Simulation summary

- tetragonal Ga2TeS (space group P4/mmm): WC density of states within about 0.2 eV of the Fermi energy 0.347 states/eV per atom, ⟨vF⟩ 8.669 10⁵ m/s
- orthorhombic CrIrTe (space group Cmcm), pressure: 2 GPa: rVV10 density of states within about 0.2 eV of the Fermi energy 0.443 states/eV per atom
- tetragonal In3Au2P5 (space group P4/mmm): r2SCAN density of states within about 0.2 eV of the Fermi energy 0.431 states/eV per atom
- tetragonal Ba2AgPd3Al4 (space group P-4m2): revTPSS density of states within about 0.2 eV of the Fermi energy 0.627 states/eV per atom
- rhombohedral MnBO3 (space group R-3c): PBEsol+SOC density of states within about 0.2 eV of the Fermi energy 0.258 states/eV per atom, maximum spin magnetic moment on a single atom 3.727 μB, maximum absolute local orbital moment 0.015 μB
- Cs2TaBr6 (space group P-3m1): PBEsol+SOC density of states within about 0.2 eV of the Fermi energy 0.924 states/eV per atom
- monoclinic Ag5Mg3 (space group C2/m): HSE06 density of states within about 0.2 eV of the Fermi energy 0.250 states/eV per atom
- VRu2MoN4 (space group P3m1): v2-sregTM density of states within about 0.2 eV of the Fermi energy 0.671 states/eV per atom
- Cr5Ir (space group P4/mmm): HLE17 density of states within about 0.2 eV of the Fermi energy 0.999 states/eV per atom, spin polarization ratio near the Fermi energy 35.66 %, maximum spin magnetic moment on a single atom 3.875 μB
- cubic perovskite SrNbO3 (space group Pm-3m): optB86b-vdW density of states within about 0.2 eV of the Fermi energy 0.251 states/eV per atom
- hexagonal CaNi3Si2 (space group P6/mmm), -1% equibiaxial strain in (10-10): r2SCAN density of states within about 0.2 eV of the Fermi energy 0.589 states/eV per atom, strain energy 2.627 meV atom⁻¹, average of the two in-plane principal stresses (tension taken as positive) -3.001 GPa
- hexagonal Fe6InGaB (space group P-6), spin-unpolarized: r2SCAN+rVV10 density of states within about 0.2 eV of the Fermi energy 1.776 states/eV per atom, ΔE relative to the FM-initialized calculation 940.4 meV per Fe atom
- Ge4SiC (space group P3m1), at 15 GPa: GAM density of states within about 0.2 eV of the Fermi energy 0.143 states/eV per atom
- monoclinic Pd7Al3 (space group C2/m): PBEsol density of states within about 0.2 eV of the Fermi energy 0.304 states/eV per atom
- orthorhombic tungsten monoboride, -0.8% [010] uniaxial strain: LDA density of states within about 0.2 eV of the Fermi energy 0.398 states/eV per atom, ⟨vF⟩ 6.536 10⁵ m/s
- hexagonal V3Co (space group P63/mmc): rev-vdW-DF2 density of states within about 0.2 eV of the Fermi energy 1.389 states/eV per atom
- B19 MoPt, -1% [100] uniaxial strain: MS0 density of states within about 0.2 eV of the Fermi energy 0.598 states/eV per atom, ⟨vF⟩ 4.188 10⁵ m/s, strain energy 2.631 meV atom⁻¹, uniaxial stress (tension positive) -5.692 GPa
- rhombohedral Sn2Cd3S2Se3 (space group R3m): r2SCAN density of states within about 0.2 eV of the Fermi energy 0.041 states/eV per atom
- rhombohedral BiSb2Te4 (space group R-3m): LDA (remark: doubtful) density of states within about 0.2 eV of the Fermi energy 0.522 states/eV per atom
- rhombohedral Sc5SeTe4 (space group R-3m): HSE06 density of states within about 0.2 eV of the Fermi energy 0.573 states/eV per atom
- PtTaNbTe6 (space group Cm): r2SCAN+rVV10 density of states within about 0.2 eV of the Fermi energy 0.238 states/eV per atom
- FeSi2 (space group Fm-3m): WC density of states within about 0.2 eV of the Fermi energy 0.864 states/eV per atom, ⟨vF⟩ 4.120 10⁵ m/s
- tetragonal chromium monoboride, pressure: 10 GPa: PBEsol+SOC density of states within about 0.2 eV of the Fermi energy 0.504 states/eV per atom
- tetragonal Sc3Cd2In (space group P4/mmm), -1.2% equibiaxial strain in (100): PBEsol density of states within about 0.2 eV of the Fermi energy 0.997 states/eV per atom, strain energy 1.092 meV atom⁻¹, average of the two in-plane principal stresses (tension taken as positive) -0.652 GPa
- Ca2N2I (space group C2/c): BLYP density of states within about 0.2 eV of the Fermi energy 0.403 states/eV per atom
- TaCo4Al5 (space group P4/mmm), +1% biaxial strain in the (001) plane, other dimensions held: HISS density of states within about 0.2 eV of the Fermi energy 0.228 states/eV per atom
- rhombohedral PtP (space group R-3m), under biaxial strain of -4.5% in the (0001) plane, other dimensions fixed: PBEsol density of states within about 0.2 eV of the Fermi energy 0.580 states/eV per atom, ⟨vF⟩ 5.307 10⁵ m/s, strain energy 94.15 meV atom⁻¹, average of the two in-plane principal stresses (tension taken as positive) -22.72 GPa
- CoPt5 (space group P4/mmm): LDA density of states within about 0.2 eV of the Fermi energy 1.487 states/eV per atom, spin polarization ratio near the Fermi energy -6.27 %, maximum spin magnetic moment on a single atom 1.856 μB, element-resolved orbital moment for the most magnetic element 0.059 μB
- cubic VRh3 (space group Pm-3m), +1.6% equibiaxial strain in (111): LDA density of states within about 0.2 eV of the Fermi energy 0.600 states/eV per atom, ⟨vF⟩ 4.850 10⁵ m/s, strain energy 13.41 meV atom⁻¹, average of the two in-plane principal stresses (tension taken as positive) 10.02 GPa
- TiAl5TaCr2 (space group Cm): r2SCAN density of states within about 0.2 eV of the Fermi energy 0.557 states/eV per atom
- rhombohedral Lu2TeS (space group R-3m): LDA (VWN) density of states within about 0.2 eV of the Fermi energy 0.354 states/eV per atom, ⟨vF⟩ 3.876 10⁵ m/s
- orthorhombic NiMo5 (space group Cmmm): r2SCAN density of states within about 0.2 eV of the Fermi energy 1.172 states/eV per atom, Hill shear modulus 67.85 GPa, modulus of elasticity (Hill average) 186.8 GPa, Poisson's ratio (Voigt–Reuss–Hill average) 0.376, polycrystalline P-wave velocity 5.859 km s⁻¹, polycrystalline shear wave velocity 2.610 km s⁻¹